First-principles data

Within DFT-r2SCAN, AlAg2La3 [P4/mmm] is found to have a volume per atom of 27.7 A^3/atom.